Computed values

Compound  Symmetry  Case  expt.  Method  Remark  Result
a-InGaZnO4 at a low density of 5.24 g/cm³  -  O atom (bonded to 1 In, 1 Ga and 2 Zn; 2.67 Å from the defect) at interstitial H (charge +1; as a hydroxyl; nearest metals Ga at 2.4 Å, Zn at 2.4 Å, In at 3.1 Å, Ga at 3.3 Å and Ga at 3.3 Å)  -  r²SCAN  not checked against measurements; a learned potential made the glass; without the cell's charged background, about 0.2 eV higher per unit of positive charge; with the core hole its sign may differ  ΔEB(O 1s, initial state) with respect to the pristine-film O average 0.00 eV; initial-state O 1s core-level binding energy shift relative to the same atom in the defect-free structure 0.09 eV
amorphous indium-zinc oxide (1:5 In:Zn)  -  O atom (bonded to 4 Zn; 3.91 Å from the defect) at interstitial H (charge +1; as a hydroxyl; nearest metals Zn at 2.5 Å, Zn at 2.5 Å, Zn at 2.5 Å, Zn at 2.6 Å and Zn at 2.7 Å)  -  r²SCAN  such values missed their lab check; a learned potential made the glass; the sign means little, as η is near 1  nuclear quadrupole coupling constant C_Q of ¹⁷O -1.69 MHz; quadrupolar asymmetry 0.92
pristine Ru(0001)  -  tricarbonyl(trimethylenemethane)ruthenium adsorbed on a full inhibitor layer of ethanethiol (bound by EtSH → C2H5S* + ½ H2; 6.3 per nm²), 1.57 nm² surface unit cell  -  r2SCAN+rVV10  -  closest-contact distance r_min from adsorbate H to inhibitor H 2.27 Å; vertical position of the precursor's Ru atom relative to the topmost non-hydrogen atom of the unperturbed layer, positive above 3.4 Å; net Bader charge of the adsorbed molecule -0.01 e
Mo  Im-3m  (210)-oriented surface, miscut from (110), without reconstruction  Mo (bcc, Im-3m): work function 4.3 eV (polycrystal)  RPBE on rescaled PBEsol geometries  not checked against measurements  work function 3.92 eV
dried amorphous SiO2 with 1.4 × 10¹⁴ free OH/cm² and strained, exposed surface Si  -  inhibitor layer of aniline (bound by aniline → C6H6N* + H*, opening a bond of the surface), 1.45 nm² surface unit cell  -  optB88-vdW//r2SCAN+rVV10  r2SCAN+rVV10 missed its lab check on layers' densities and losses; one more molecule would fit; one patch of a glass that a learned potential made; sensitive to the site; the slab has a lower form  reaction energy per added molecule from 0.7 to 1.4 per nm² -1.74 eV; reaction energy per added molecule from 1.4 to 2.1 per nm² -1.06 eV
a free-standing (110) film of 12 cation layers cut from cubic (Fm-3m) HfO2  -  bare, held to its symmetry  -  r2SCAN+rVV10  not checked against measurements; keeps its phase only while its symmetry is held  surface energy per unit area (mean of both faces) 1.91 J/m2; excess energy over the monoclinic bulk crystal (space group P21/c) 559.0 meV per cation; energy relative to the most stable structure found for this film 60 meV per cation; absolute value of the vacuum-level discontinuity across the film 0.00 eV
pristine W(110)  -  tetrakis(tert-butoxo)hafnium adsorbed on a full inhibitor layer of acetic acid (bound by AcOH → C2H3O2* + ½ H2; 7.4 per nm²), surface cell area 1.48 nm², p = 10 Pa  -  transition-state theory on optB88-vdW//r2SCAN+rVV10  not checked against measurements; with estimated vibrations  log10 θ_mol,eq (fractional, non-reactive) at 250 °C -8.0
splitting of surface-bound HCHO into surface-bound HCO and one hydrogen adatom on iridium (111) precovered with methylcyclopentadienyl at an areal density of 1.9 nm⁻²  -  1.61 nm² surface supercell  -  r2SCAN+rVV10//rev-vdW-DF2  the same calculation in rev-vdW-DF2 missed its lab check on clean surfaces' barriers; the saddle is mainly another motion than the bond's breaking  ETS − EIS, with the adsorbed reactant as initial state 0.13 eV; activation barrier for the back reaction starting from separately adsorbed products 0.78 eV
amorphous indium-gallium oxide (2:1 In:Ga)  -  In atom (with a share of the trapped electrons; neighbours O at 2.07, 2.18, 2.27 and 2.62 Å; nearest metal In at 2.78 Å; 2.53 Å from the defect) at interstitial H (charge -1; as a hydroxyl; nearest metals Ga at 2.4 Å, In at 2.5 Å, Ga at 2.6 Å, In at 2.6 Å and In at 2.7 Å)  -  HSE06 on r2SCAN geometries  such values missed their lab check, which had only other elements; a learned potential made the glass; metals trap two of the electrons, and in HSE06 such forms are almost never as stable as charge +1  quadrupole coupling constant C_Q of ¹¹⁵In -438 MHz; quadrupolar asymmetry 0.42
gas-phase dissociative ionization e⁻ + Sb(OMe)3 → Sb(OMe)2 + OCH3⁺ (rearranged) + 2 e⁻  -  -  -  ωB97M-V//ωB97X-D3(BJ)  not checked against measurements  0 K thermochemical limit for the reaction 10.36 eV
CH* dissociation to C* and H* on Al3Ta(110) terminated by Al  -  -  -  rev-vdW-DF2  this method missed its lab check  ETS − EIS, with the adsorbed reactant as initial state 1.82 eV
subsurface F interstitial in Al(111)  -  F areal density 2.0 nm⁻², energetically preferred site in the top 2.15 Å of the solid  -  BEEF-vdW on rescaled rev-vdW-DF2 geometries  the same calculation in rev-vdW-DF2 missed its lab check on pure metals; reference state: has an imaginary mode, so a lower structure may lie near  E_rel with respect to F_ads 1.73 eV